{"compound": "Ag2InAlTe4", "space_group": "I-4, No. 82", "method": "an optimally tuned hybrid (PBE-based)", "tuned fraction of short-range exact exchange [%]": 32.5, "position variance ⟨r²⟩ − ⟨r⟩² of the tuning Wannier function [Å²]": 3.15}
{"compound": "matlockite (lead fluorochloride)", "method": "an optimally tuned hybrid (PBE-based)", "tuned fraction of short-range exact exchange [%]": 35.6, "position variance ⟨r²⟩ − ⟨r⟩² of the tuning Wannier function [Å²]": 2.22}
{"compound": "MgCd(SCN)4", "space_group": "P21, No. 4", "method": "an optimally tuned hybrid (PBE-based)", "tuned fraction of short-range exact exchange [%]": 48.2, "position variance ⟨r²⟩ − ⟨r⟩² of the tuning Wannier function [Å²]": 3.04}
{"compound": "Aurivillius-phase SBT", "space_group": "Cmc21, No. 36", "method": "an optimally tuned hybrid (PBE-based)", "tuned fraction of short-range exact exchange [%]": 25.5, "position variance ⟨r²⟩ − ⟨r⟩² of the tuning Wannier function [Å²]": 1.26}
{"compound": "ScGaO3", "space_group": "C2/m, No. 12", "method": "an optimally tuned hybrid (PBE-based)", "tuned fraction of short-range exact exchange [%]": 28.1, "position variance ⟨r²⟩ − ⟨r⟩² of the tuning Wannier function [Å²]": 0.95}
{"compound": "TlGe2IBr4", "space_group": "I4/mcm, No. 140", "method": "an optimally tuned hybrid (PBE-based)", "tuned fraction of short-range exact exchange [%]": 36.0, "position variance ⟨r²⟩ − ⟨r⟩² of the tuning Wannier function [Å²]": 4.30}
{"compound": "rhombohedral bismuth iodide", "method": "an optimally tuned hybrid (PBE-based)", "tuned fraction of short-range exact exchange [%]": 35.7, "position variance ⟨r²⟩ − ⟨r⟩² of the tuning Wannier function [Å²]": 2.29}
{"compound": "Ga4Al2O9", "space_group": "C2/m, No. 12", "method": "an optimally tuned hybrid (PBE-based)", "tuned fraction of short-range exact exchange [%]": 32.2, "position variance ⟨r²⟩ − ⟨r⟩² of the tuning Wannier function [Å²]": 0.93}
{"compound": "NaAgS", "space_group": "P4/nmm, No. 129", "method": "an optimally tuned hybrid (PBE-based)", "tuned fraction of short-range exact exchange [%]": 26.5, "position variance ⟨r²⟩ − ⟨r⟩² of the tuning Wannier function [Å²]": 2.30}
{"compound": "Ba4Sb2ICl", "space_group": "R-3m, No. 166", "method": "an optimally tuned hybrid (PBE-based)", "tuned fraction of short-range exact exchange [%]": 35.7, "position variance ⟨r²⟩ − ⟨r⟩² of the tuning Wannier function [Å²]": 5.25}
{"compound": "CaGeS2", "space_group": "P21/m, No. 11", "method": "an optimally tuned hybrid (PBE-based)", "tuned fraction of short-range exact exchange [%]": 34.6, "position variance ⟨r²⟩ − ⟨r⟩² of the tuning Wannier function [Å²]": 2.08}
{"compound": "zinc orthotellurate (Zn3TeO6)", "space_group": "R3, No. 146", "method": "an optimally tuned hybrid (PBE-based)", "tuned fraction of short-range exact exchange [%]": 25.2, "position variance ⟨r²⟩ − ⟨r⟩² of the tuning Wannier function [Å²]": 0.90}
{"compound": "ScIn2GaCl6", "space_group": "Fm-3m, No. 225", "method": "an optimally tuned hybrid (PBE-based)", "tuned fraction of short-range exact exchange [%]": 42.4, "position variance ⟨r²⟩ − ⟨r⟩² of the tuning Wannier function [Å²]": 7.90}
{"compound": "SbSI", "space_group": "Pnma", "method": "an optimally tuned hybrid (PBE-based)", "tuned fraction of short-range exact exchange [%]": 32.5, "position variance ⟨r²⟩ − ⟨r⟩² of the tuning Wannier function [Å²]": 3.03}
{"compound": "Ca2MgGaN3", "space_group": "Cm", "method": "an optimally tuned hybrid (PBE-based)", "tuned fraction of short-range exact exchange [%]": 19.5, "position variance ⟨r²⟩ − ⟨r⟩² of the tuning Wannier function [Å²]": 1.79}
{"compound": "SrCa2Sb2", "space_group": "P-3m1, No. 164", "method": "an optimally tuned hybrid (PBE-based)", "tuned fraction of short-range exact exchange [%]": 34.6, "position variance ⟨r²⟩ − ⟨r⟩² of the tuning Wannier function [Å²]": 4.03}
{"compound": "KTh2V3O12", "space_group": "C2/c, No. 15", "method": "an optimally tuned hybrid (PBE-based)", "tuned fraction of short-range exact exchange [%]": 21.7, "position variance ⟨r²⟩ − ⟨r⟩² of the tuning Wannier function [Å²]": 1.08}
{"compound": "HgTe2O5", "space_group": "P21, No. 4", "method": "an optimally tuned hybrid (PBE-based)", "tuned fraction of short-range exact exchange [%]": 22.8, "position variance ⟨r²⟩ − ⟨r⟩² of the tuning Wannier function [Å²]": 1.01}
{"compound": "Rb3Au3As2", "space_group": "R-3m, No. 166", "method": "an optimally tuned hybrid (PBE-based)", "tuned fraction of short-range exact exchange [%]": 24.4, "position variance ⟨r²⟩ − ⟨r⟩² of the tuning Wannier function [Å²]": 3.96}
{"compound": "CuRhO2", "space_group": "P63/mmc, No. 194", "method": "an optimally tuned hybrid (PBE-based)", "tuned fraction of short-range exact exchange [%]": 27.2, "position variance ⟨r²⟩ − ⟨r⟩² of the tuning Wannier function [Å²]": 0.68}
{"compound": "cubic Cs2CuSbCl6", "method": "an optimally tuned hybrid (PBE-based)", "tuned fraction of short-range exact exchange [%]": 32.3, "position variance ⟨r²⟩ − ⟨r⟩² of the tuning Wannier function [Å²]": 4.75}
{"compound": "Rb2Sn2O3", "space_group": "R-3m, No. 166", "method": "an optimally tuned hybrid (PBE-based)", "tuned fraction of short-range exact exchange [%]": 39.1, "position variance ⟨r²⟩ − ⟨r⟩² of the tuning Wannier function [Å²]": 4.26}
{"compound": "SnPO3F", "space_group": "P21/c", "method": "an optimally tuned hybrid (PBE-based)", "tuned fraction of short-range exact exchange [%]": 50.0, "position variance ⟨r²⟩ − ⟨r⟩² of the tuning Wannier function [Å²]": 2.23}
{"compound": "scandium oxybromide (ScOBr)", "space_group": "Pmmn, No. 59", "method": "an optimally tuned hybrid (PBE-based)", "tuned fraction of short-range exact exchange [%]": 46.4, "position variance ⟨r²⟩ − ⟨r⟩² of the tuning Wannier function [Å²]": 1.73}
{"compound": "cubic gallium(III) nitride", "method": "an optimally tuned hybrid (PBE-based)", "tuned fraction of short-range exact exchange [%]": 21.3, "position variance ⟨r²⟩ − ⟨r⟩² of the tuning Wannier function [Å²]": 1.75}
{"compound": "RbLiPb2Te3", "space_group": "R3m, No. 160", "method": "an optimally tuned hybrid (PBE-based)", "tuned fraction of short-range exact exchange [%]": 34.3, "position variance ⟨r²⟩ − ⟨r⟩² of the tuning Wannier function [Å²]": 4.45}
{"compound": "thorium nitride iodide (ThNI)", "space_group": "P4/nmm, No. 129", "method": "an optimally tuned hybrid (PBE-based)", "tuned fraction of short-range exact exchange [%]": 15.5, "position variance ⟨r²⟩ − ⟨r⟩² of the tuning Wannier function [Å²]": 2.36}
{"compound": "Ca7Hg5O6Br12", "space_group": "Pm", "method": "an optimally tuned hybrid (PBE-based)", "tuned fraction of short-range exact exchange [%]": 44.3, "position variance ⟨r²⟩ − ⟨r⟩² of the tuning Wannier function [Å²]": 2.23}
{"compound": "Hg2SCN", "space_group": "C2/m, No. 12", "method": "an optimally tuned hybrid (PBE-based)", "tuned fraction of short-range exact exchange [%]": 34.3, "position variance ⟨r²⟩ − ⟨r⟩² of the tuning Wannier function [Å²]": 3.33}
{"compound": "NaCuS", "space_group": "P63/mmc, No. 194", "method": "an optimally tuned hybrid (PBE-based)", "tuned fraction of short-range exact exchange [%]": 27.5, "position variance ⟨r²⟩ − ⟨r⟩² of the tuning Wannier function [Å²]": 0.63}
{"compound": "K3TlCl4", "space_group": "Pm-3m, No. 221", "method": "an optimally tuned hybrid (PBE-based)", "tuned fraction of short-range exact exchange [%]": 45.0, "position variance ⟨r²⟩ − ⟨r⟩² of the tuning Wannier function [Å²]": 3.28}
{"compound": "InTeI", "space_group": "P3m1, No. 156", "method": "an optimally tuned hybrid (PBE-based)", "tuned fraction of short-range exact exchange [%]": 43.7, "position variance ⟨r²⟩ − ⟨r⟩² of the tuning Wannier function [Å²]": 2.38}